Calculations on a Zr(i) center in diamond cubic Si (Fd-3m, cubic) (charge +1, spin 3/2, about Td symmetry, nucleus: Si with 4 Si at 2.34 to 2.47 Å and 1 Zr at 2.81 Å, 2.81 Å from the atom with the most spin, mean of 6 alike) with hybrid DFT (HSE06) (remark: the isotropic part lacks core polarization) yield a ²⁹Si principal hyperfine coupling constant (smallest in magnitude) of 3.80 MHz, a median-magnitude eigenvalue of A(²⁹Si) of 3.84 MHz and a largest-magnitude principal value of the ²⁹Si hyperfine tensor of -8.68 MHz.